## MgO in Pm-3m, (100) surface
r²SCAN results
E_surf: 0.65 J/m²
experiment: MgO (phase not stated): surface energy = 1.2 J/m² ((100) face, 77 K, effective fracture surface energy, in liquid N2, cleavage)

## BaHgS2 in Pmc21, (101) surface
r2SCAN+rVV10 results
E_surf: 0.63 J/m²

## hexagonal ZrWC2(10-10) in P6_3/mmc
r²SCAN results
E_surf: 2.85 J/m²

## SrCeGd11Cu3O24 in P1, (10-1) surface
r²SCAN results
remark: may be polar
E_surf: 1.10 J/m²

## orthorhombic ZrBi2(101) in Pnma
r²SCAN results
E_surf: 0.63 J/m²

## hexagonal LaRuInH2(11-24) in P6_3/mmc
r²SCAN results
E_surf: 0.99 J/m²

## triclinic BiIn2O3F3(100) in P-1
r²SCAN results
E_surf: 0.72 J/m²

## orthorhombic Cu3OCl2(010) in Imm2
r²SCAN results
E_surf: 0.09 J/m²

## cubic Zn(100) in Fm-3m
r²SCAN results
E_surf: 0.82 J/m²
experiment: Zn (P63/mmc): mean surface energy = 0.83 J/m² (solid at melting point)

## rhombohedral CeMgZr3N6(11-20) in R3m
r²SCAN results
E_surf: 1.55 J/m²

## tetragonal ZnAl2GeSb4(110) in P-42m
r2SCAN+rVV10 results
E_surf: 0.72 J/m²

## Ga6Ge2BiAs3 in Cm, (100) surface
r²SCAN results
E_surf: 0.46 J/m²

## trigonal Th2PO2(0001) in P-3m1
GGA-PBEsol results
E_surf: 0.98 J/m²

## tetragonal LaFeOsSi2(001) in I-4m2
r²SCAN results
E_surf: 1.46 J/m²

## tetragonal ZrZnGa2(001) in P4_2/mmc
r²SCAN results
E_surf: 1.46 J/m²

## tetragonal Li4YbMg4(310) in I4/mmm
r²SCAN results
E_surf: 0.72 J/m²